Crystal, Symmetry, Functional, Electronic density of states near the Fermi level (within about 0.2 eV) [states/eV per atom]
Hf3NbN4, #166, rVV10, 0.344